Calculated properties

revPBE predicts that cubic HfSrO3 (Pm-3m) has a calculated band gap of 3.87 eV. In experiments on it, the band gap is 6.1 eV (cubic perovskite). HSE06@PBE predicts that Na2SiO3 (Cmc21) (-1.2% biaxial strain in the (010) plane) has a calculated band gap of 5.74 eV.